DFT results

Calculations on Al$_{4}$As$_{3}$Sb (space group R3m) (+2% strain along [0001], no Poisson relaxation) with HSEsol yield a m$_{e}$* of 0.31 mₑ.
With MS1, we obtain for MgCdS2 (space group P3m1) (+2% biaxial strain in the (10-10) plane) a m$_{e}$* of 0.23 mₑ.
Calculations on SiF4 (space group C2/c) (-1% biaxial strain in the (001) plane) with vdW-DF-C09 yield a m$_{e}$* of 0.64 mₑ.
Calculations on AgBC4As4 (space group P-43m) with GGA-PBEsol yield a m$_{e}$* of 1.64 mₑ.
Calculations on Cs$_{2}$CaZn$_{2}$S$_{4}$ (cesium calcium zinc sulfide) (space group C2/m) (uniaxial strain ∥ [010]: +1%) with r2SCAN+D3(BJ)-ATM (remark: doubtful) yield a m$_{e}$* of 0.50 mₑ.
With r2SCAN+rVV10, we obtain for BaAl$_{2}$Fe$_{2}$O$_{7}$ (barium aluminum iron oxide) (space group P6$_{3}$/m) (4.5 GPa) a m$_{e}$* of 3.55 mₑ.
With GGA-PBEsol, we obtain for α-BaCu$_{2}$Se$_{2}$ ((001) biaxial strain, ε = -1.2%) a m$_{e}$* of 0.15 mₑ.
Calculations on Cs$_{3}$RhF$_{6}$ (cesium rhodium fluoride) (space group C2/m) with r²SCAN (remark: doubtful) yield a m$_{e}$* of 2.25 mₑ.
With GGA-PBEsol, we obtain for Rb$_{2}$AuI$_{3}$Br$_{2}$ (space group P$\bar{1}$) (remark: doubtful: the gap is so narrow that the bands may be inverted) a m$_{e}$* of 0.07 mₑ.
With r²SCAN, we obtain for RbMg4Bi3 (space group P4/mmm) a m$_{e}$* of 0.38 mₑ.
With LDA, we obtain for ZrSnSe2S2 (space group P-4) (at 6 GPa) a m$_{e}$* of 0.53 mₑ.
Calculations on GeFBr (space group C2/m) with LDA yield a m$_{e}$* of 0.55 mₑ.
Calculations on InGaAl8As4P6 (space group Pm, no. 6) (+0.75% (001) biaxial strain) with GLLB-SC (remark: doubtful) yield a m$_{e}$* of 0.35 mₑ.
With LDA, we obtain for ScAl$_{3}$N$_{4}$ (scandium aluminum nitride) (space group R3m) a m$_{e}$* of 1.15 mₑ.
Calculations on CsTl$_{2}$NbSe$_{4}$ (cesium thallium niobium selenide) (space group I$\bar{4}$2m) with AK13 (remark: doubtful) yield a m$_{e}$* of 2.43 mₑ.
Calculations on coesite (SiO$_{2}$) with GGA-PBEsol yield a m$_{e}$* of 0.47 mₑ. When SiO2 (amorphous) is measured, the electron mass is 0.5 m_e (film, tunnelling effective mass, thermally grown thin oxide, Fowler-Nordheim tunnelling).
Calculations on SnF$_{4}$ (tin fluoride) (space group C2/c) (3 GPa) with rVV10 yield a m$_{e}$* of 0.45 mₑ.
With r²SCAN, we obtain for MgCdZn$_{4}$Se$_{6}$ (magnesium cadmium zinc selenide) (space group P3m1) (uniaxial strain ∥ [1$\bar{1}$00]: -0.75%) a m$_{e}$* of 0.13 mₑ.
With vdW-DF-cx, we obtain for CaSnAs$_{2}$O$_{8}$ (space group C2/m) a m$_{e}$* of 0.42 mₑ.
Calculations on InGa$_{3}$Al$_{4}$As$_{8}$ (indium gallium aluminum arsenide) (space group C2) (4.5 GPa) with r²SCAN yield a m$_{e}$* of 0.19 mₑ.
With TASK, we obtain for MgB2SiN4 (space group I-42m) a m$_{e}$* of 0.41 mₑ.
Calculations on MgZn$_{5}$Se$_{4}$Te$_{2}$ (space group P31m) with GGA-PBEsol yield a m$_{e}$* of 0.12 mₑ.
Calculations on Ge$_{6}$H$_{22}$N$_{2}$O$_{6}$P$_{2}$ (space group P2$_{1}$/c) with r2SCAN+rVV10 yield a m$_{e}$* of 0.96 mₑ.
Calculations on In$_{2}$AlN$_{3}$ (indium aluminum nitride) (space group P3m1) with r²SCAN yield a m$_{e}$* of 0.12 mₑ.
Calculations on N (space group C2/m) (0.5 GPa) with r2SCAN+D3(BJ) yield a m$_{e}$* of 1.78 mₑ.
With GLLB-SC, we obtain for tetragonal KNbO$_{3}$ ((110) biaxial strain, ε = -2%) (remark: doubtful) a m$_{e}$* of 0.54 mₑ.
Calculations on stibnite Sb2S3 (space group Pnma) (+0.75% shear strain between [001] and [010]) with TM yield a m$_{e}$* of 0.40 mₑ.
Calculations on Be$_{2}$Mg$_{3}$Se$_{2}$Te$_{3}$ (space group R3m) ((0001) biaxial strain, ε = -2%) with HSE06 yield a m$_{e}$* of 0.23 mₑ.
Calculations on MgCu2SiTe4 (space group I-42m) with TASK yield a m$_{e}$* of 0.46 mₑ.
Calculations on KInI$_{3}$ (potassium indium iodide) (space group R3) with GGA-PBEsol yield a m$_{e}$* of 0.31 mₑ.
Calculations on C$_{38}$H$_{40}$Cl$_{6}$N$_{6}$O$_{2}$S$_{2}$ (space group P$\bar{1}$) (2 GPa) with mBEEF (remark: doubtful) yield a m$_{e}$* of 1.00 mₑ.
With HSE06, we obtain for FeP$_{4}$ (iron phosphide) (space group C222$_{1}$) a m$_{e}$* of 0.63 mₑ.